Computed values

When a Te substitutional on As (Te(As)) in ordered AlP0.5As0.5 [P3m1, no. 156] (1 out of 9) is calculated with PBE+D3(BJ) (remark: doubtful: it includes the strain energy of another functional's geometry), the substitution energy is 1.29 eV.

When a Ga substitutional on Cu (Ga(Cu)) in L12 Cu3Pt (1 out of 24) is calculated with r2SCAN (remark: doubtful: it includes the strain energy of another functional's geometry), the substitution energy is -1.25 eV.

We ran r2SCAN on a N substitutional on C (N(C)) in Nb2CP MAX phase (1 out of 8) and found that its substitution energy is -0.49 eV.

When an Ag substitutional on Zn (Ag(Zn)) in CdZnSSe [R3m, no. 160] (1 out of 7) is calculated with PBE+D3(BJ) (remark: doubtful: it includes the strain energy of another functional's geometry), the substitution energy is 1.70 eV.

When Au substituting for Pd in PdPb2 [I4/mcm] (1 in 8) is calculated with r2SCAN (remark: doubtful: it includes the strain energy of another functional's geometry), the substitution energy is 0.46 eV.

We ran r²SCAN+D3(BJ) on a Ge substitutional on In (Ge(In)) in InSb [P3m1, no. 156] (1 out of 18) (remark: doubtful: it includes the strain energy of another functional's geometry) and found that its substitution energy is 1.17 eV.

When a Nb substitutional on Mo (Nb(Mo)) in MoReS2Te2 [Imm2, no. 44] (1 out of 4) is calculated with r2SCAN, the substitution energy is -0.53 eV.

When a Mn substitutional on Ni (Mn(Ni)) in beta-NiGa (1 out of 16) is calculated with MACE-MPA-0 (machine-learned potential), the substitution energy is 0.64 eV.

We ran rev-vdW-DF2 on a Sb substitutional on S (Sb(S)) (site 1 of 2) in Pt3S2Se4 [P3m1, no. 156] (1 out of 8) and found that its substitution energy is 0.23 eV.

We ran PET-OMat-S (machine-learned potential) on Ge substituting for Al (next to 8 Al, 1 Ti and 3 W) in TiWAl6 [C2/m] (1 in 18) and found that its substitution energy is 0.75 eV.

When a Sn substitutional on In (Sn(In)) (6-fold site) in Ni2In3 [P-3m1, no. 164] (1 out of 18) is calculated with PET-MAD-S 1.6 (machine-learned potential), the substitution energy is 0.17 eV.

We ran PBE on a P substitutional on B (P(B)) in Nb3B2 [P4/mbm, no. 127] (1 out of 12) (remark: doubtful: it includes the strain energy of another functional's geometry) and found that its substitution energy is -0.50 eV.

When a Se substitutional on S (Se(S)) in 2H-TaS2 (1 out of 16) is calculated with PBE+D3(BJ), the substitution energy is 0.53 eV.

We ran LDA on P substituting for N (site 2 of 6) in In3GaAl2N6 [P1] (1 in 12) (remark: doubtful: it includes the strain energy of another functional's geometry) and found that its substitution energy is 2.77 eV.

When a P substitutional on S (P(S)) in ordered GaTe0.75S0.25 [P3m1, no. 156] (1 out of 4) is calculated with MACE-MPA-0+D3(BJ) (machine-learned potential), the substitution energy is 1.08 eV.

When a P substitutional on S (P(S)) in rock salt CdS [Fm-3m, no. 225] (1 out of 16) is calculated with PBE (remark: doubtful: it includes the strain energy of another functional's geometry), the substitution energy is 2.06 eV.